DFT-r2SCAN predicts that an Au1 Cu1 F5(011̄) slab [P1̄] (F termination above F and CuAuF) has a specific surface energy of 0.3 J m-2.

DFT-r2SCAN gives the (11-2) surface of SrSi(AsO4)2 [C2/m] (ending in O over O) a specific surface energy of 0.6 J m-2.

DFT-r2SCAN gives a Ba1 F4(010) slab [P2₁/m] (Ba1 F4 termination above Ba1 F4) a specific surface energy of 0.4 J m-2.

DFT-r2SCAN predicts that the (10-1) surface of Y2PdAu [P21/m] (ending in Pd over Y) has a specific surface energy of 1.3 J m-2.

DFT-r2SCAN predicts that a Ga1 Nb5 Sb2(101) slab [I4/mcm] (Nb termination above Sb) has a specific surface energy of 1.7 J m-2.

DFT-r2SCAN predicts that a C4 Rh1 Sc3(010) slab [C2/m] (Sc termination above 2 C) has a specific surface energy of 1.9 J m-2.

DFT-r2SCAN gives the (010) surface of CaP3 [P-1] (ending in Ca over 2 P) a specific surface energy of 0.5 J m-2.

DFT-r2SCAN predicts that an ordered ScSe₀.₇₅S₀.₂₅(201) slab [Cmmm] (Sc termination above Sc₂Se₃S) has a specific surface energy of 0.5 J m-2.